Task: estimate the r²SCAN+rVV10 result for one Xe atom in a-SiO2 after densification (saddle-point configuration at one amorphous cell's Si9O9 ring bottleneck, nearest atom 1.64 Å from the center in the gas-free matrix, minimum penetrant–matrix distance Xe–O 2.68 Å) (remark: the glass is a bond-switching model).
Answer: maximum guest harmonic frequency in the frozen-host approximation 190 1/cm and 2nd highest harmonic frequency from the guest-only partial Hessian 100 1/cm

Q: What does r²SCAN+rVV10 give for one NH3 molecule in hydrogenated amorphous silicon carbonitride (SiCN:H) with 39% H (modelled as Si36N22C28H54) (at one cell's bottleneck, in a ring of 12 Si, 5 C and 7 N atoms, centred 1.38 Å from the nearest atom of the undisturbed glass, closest contact H to H 1.83 Å, at the transition state) (remark: the glass is a bond-switching model; a lower path may be missing)?
A: The maximum guest harmonic frequency in the frozen-host approximation is 3610 1/cm, the 2nd highest harmonic frequency from the guest-only partial Hessian is 3580 1/cm, the 3rd highest guest harmonic frequency in the frozen-host approximation is 3460 1/cm, the 4th highest guest harmonic frequency in the frozen-host approximation is 1670 1/cm, the 5th highest guest harmonic frequency in the frozen-host approximation is 1630 1/cm and the 6th highest guest harmonic frequency in the frozen-host approximation is 1090 1/cm.

Task: estimate the r²SCAN+rVV10 result for one Ne atom in Si27C18O45H54 model of porous organosilicate glass (SiCOH) with two methyls for every three silicon atoms (most stable site in a single supercell, center 2.69 Å from the nearest unperturbed host atom, shortest guest–host distance d(Ne–H) = 2.75 Å, static) (remark: the glass is a bond-switching model).
Answer: maximum guest harmonic frequency in the frozen-host approximation 60 1/cm, 2nd highest harmonic frequency from the guest-only partial Hessian 30 1/cm and 3rd highest guest harmonic frequency in the frozen-host approximation 30 1/cm

Task: estimate the r²SCAN+rVV10 result for one He atom in hydrogen-free silicon oxycarbide glass with 9 atomic percent carbon (simulated as Si42C10O64) (transition state for passage through the bottleneck of one cell (ring of 12 Si, 1 C and 11 O), centred 2.86 Å from the nearest atom of the undeformed glass, tightest contact He to O at 2.87 Å) (remark: the glass is a bond-switching model; the top is approximate, as no saddle converged).
Answer: maximum guest harmonic frequency in the frozen-host approximation 150 1/cm and 2nd highest harmonic frequency from the guest-only partial Hessian 80 1/cm

Q: What does r²SCAN+rVV10 give for one NH3 molecule in a-Si:H with 10 at.% H (H12Si108 model) (at rest in the deepest energy well of a single cell, centered 2.73 Å from the closest atom of the undisturbed matrix, with a closest H–H contact of 1.85 Å) (remark: a learned potential made the glass; bonds of the glass change)?
A: The 7th highest guest harmonic frequency in the frozen-host approximation is 780 1/cm, the 8th highest guest harmonic frequency in the frozen-host approximation is 760 1/cm, the 9th highest guest harmonic frequency in the frozen-host approximation is 400 1/cm, the 10th highest guest harmonic frequency in the frozen-host approximation is 210 1/cm, the 11th highest guest harmonic frequency in the frozen-host approximation is 180 1/cm and the 12th highest guest harmonic frequency in the frozen-host approximation is 170 1/cm.

Task: estimate the r²SCAN+rVV10 result for one Ar atom in amorphous-phase Ta2O5 (most stable site in a single supercell, center 2.82 Å from the nearest unperturbed host atom, shortest guest–host distance d(Ar–O) = 2.92 Å, static) (remark: a learned potential made the glass).
Answer: maximum guest harmonic frequency in the frozen-host approximation 160 1/cm, 2nd highest harmonic frequency from the guest-only partial Hessian 110 1/cm and 3rd highest guest harmonic frequency in the frozen-host approximation 70 1/cm

Task: estimate the r²SCAN+rVV10 result for one NO molecule in amorphous Si4O5N2 (at one cell's bottleneck, in a ring of 7 Si, 3 N and 4 O atoms, centred 2.13 Å from the nearest atom of the undisturbed glass, closest contact N to O 2.39 Å, at the transition state) (remark: a learned potential made the glass; the search can miss sites where the gas takes an electron or reacts).
Answer: maximum guest harmonic frequency in the frozen-host approximation 1880 1/cm, 2nd highest harmonic frequency from the guest-only partial Hessian 390 1/cm, 3rd highest guest harmonic frequency in the frozen-host approximation 350 1/cm, 4th highest guest harmonic frequency in the frozen-host approximation 180 1/cm and 5th highest guest harmonic frequency in the frozen-host approximation 120 1/cm

Q: What does r²SCAN+rVV10 give for one NH3 molecule in organosilicate glass (SiCOH) with one methyl group to each Si (modelled as Si22C22O33H66) (at one cell's bottleneck, centred 1.5 Å from the nearest atom of the undisturbed glass, closest contact H to H 2.00 Å, at the transition state) (remark: the glass is a bond-switching model; one of the path's saddles is unconfirmed, so the barrier may be too low)?
A: The 7th highest guest harmonic frequency in the frozen-host approximation is 300 1/cm, the 8th highest guest harmonic frequency in the frozen-host approximation is 270 1/cm, the 9th highest guest harmonic frequency in the frozen-host approximation is 230 1/cm, the 10th highest guest harmonic frequency in the frozen-host approximation is 150 1/cm and the 11th highest guest harmonic frequency in the frozen-host approximation is 140 1/cm.

Task: estimate the r²SCAN+rVV10 result for one H2O molecule in fluorinated silicate glass (SiOF) containing 7 at.% F (Si36F8O68 cell) (most stable site in a single supercell, center 2.85 Å from the nearest unperturbed host atom, shortest guest–host distance d(H–F) = 1.93 Å, static) (remark: the glass is a bond-switching model).
Answer: 7th highest guest harmonic frequency in the frozen-host approximation 180 1/cm, 8th highest guest harmonic frequency in the frozen-host approximation 110 1/cm and 9th highest guest harmonic frequency in the frozen-host approximation 80 1/cm

Q: What does r²SCAN+rVV10 give for one Cl2 molecule in phosphosilicate glass with one P to eight Si (modelled as Si32P4O74) (at one cell's lowest site, centred 2.67 Å from the nearest atom of the undisturbed glass, closest contact Cl to O 2.84 Å, at rest) (remark: the glass is a bond-switching model)?
A: The maximum guest harmonic frequency in the frozen-host approximation is 560 1/cm, the 2nd highest harmonic frequency from the guest-only partial Hessian is 190 1/cm, the 3rd highest guest harmonic frequency in the frozen-host approximation is 140 1/cm, the 4th highest guest harmonic frequency in the frozen-host approximation is 110 1/cm, the 5th highest guest harmonic frequency in the frozen-host approximation is 100 1/cm and the 6th highest guest harmonic frequency in the frozen-host approximation is 80 1/cm.

Q: What does r²SCAN+rVV10 give for one NO molecule in BPSG with an atomic ratio B:P:Si = 3:2:14 (modeled as Si28B6P4O75) (transition-state geometry, one cell's bottleneck, ring composition 5 Si, 1 B, 1 P, 7 O, center 1.95 Å from the nearest unperturbed host atom, shortest guest–host distance 2.36 Å (N–O)) (remark: the glass is a bond-switching model; the search can miss sites where the gas takes an electron or reacts)?
A: The maximum guest harmonic frequency in the frozen-host approximation is 1940 1/cm, the 2nd highest harmonic frequency from the guest-only partial Hessian is 270 1/cm, the 3rd highest guest harmonic frequency in the frozen-host approximation is 240 1/cm, the 4th highest guest harmonic frequency in the frozen-host approximation is 200 1/cm and the 5th highest guest harmonic frequency in the frozen-host approximation is 80 1/cm.

Q: What does r²SCAN+rVV10 give for one He atom in hydrogenated amorphous silicon carbide (SiC:H) with 42% H (modelled as Si40C44H60) (at one cell's lowest site, centred 2.31 Å from the nearest atom of the undisturbed glass, closest contact He to H 2.35 Å, at rest) (remark: the glass is a bond-switching model)?
A: The maximum guest harmonic frequency in the frozen-host approximation is 190 1/cm and the 2nd highest harmonic frequency from the guest-only partial Hessian is 130 1/cm.

Q: What does r²SCAN+rVV10 give for one Xe atom in amorphous organosilica (SiCOH) with a quarter of its siloxane linkages replaced by Si-CH2-Si (represented by Si32C16O48H32) (most stable site in a single supercell, center 3.44 Å from the nearest unperturbed host atom, shortest guest–host distance d(Xe–H) = 3.44 Å, static) (remark: the glass is a bond-switching model)?
A: The maximum guest harmonic frequency in the frozen-host approximation is 30 1/cm, the 2nd highest harmonic frequency from the guest-only partial Hessian is 20 1/cm and the 3rd highest guest harmonic frequency in the frozen-host approximation is 10 1/cm.

Q: What does r²SCAN+rVV10 give for one CO2 molecule in Si46N32C26H28 model of a-SiCN:H at 21 at% H (most stable site in a single supercell, center 2.44 Å from the nearest unperturbed host atom, shortest guest–host distance d(C–H) = 2.52 Å, static) (remark: the glass is a bond-switching model; for the intact gas, which may also react with the glass)?
A: The 7th highest guest harmonic frequency in the frozen-host approximation is 90 1/cm, the 8th highest guest harmonic frequency in the frozen-host approximation is 70 1/cm and the 9th highest guest harmonic frequency in the frozen-host approximation is 50 1/cm.

Q: What does r²SCAN+rVV10 give for one CO2 molecule in amorphous SiBCN with 8% H (modelled as Si28B24N54C8H10) (at one cell's lowest site, centred 2.62 Å from the nearest atom of the undisturbed glass, closest contact O to H 2.07 Å, at rest) (remark: the glass is a bond-switching model; for the intact gas, which may also react with the glass)?
A: The maximum guest harmonic frequency in the frozen-host approximation is 2410 1/cm, the 2nd highest harmonic frequency from the guest-only partial Hessian is 1350 1/cm, the 3rd highest guest harmonic frequency in the frozen-host approximation is 620 1/cm, the 4th highest guest harmonic frequency in the frozen-host approximation is 580 1/cm, the 5th highest guest harmonic frequency in the frozen-host approximation is 170 1/cm and the 6th highest guest harmonic frequency in the frozen-host approximation is 160 1/cm.

Task: estimate the r²SCAN+rVV10 result for one Kr atom in amorphous-phase Al2O3 (saddle point at a single cell's diffusion bottleneck, whose center is 1.73 Å from the closest atom of the guest-free glass, closest contact d(Kr–O) = 2.57 Å) (remark: a learned potential made the glass; bonds of the glass change; the gas only turns or shifts at the saddle; one of the path's saddles is unconfirmed, so the barrier may be too low; a lower path may be missing).
Answer: maximum guest harmonic frequency in the frozen-host approximation 210 1/cm and 2nd highest harmonic frequency from the guest-only partial Hessian 130 1/cm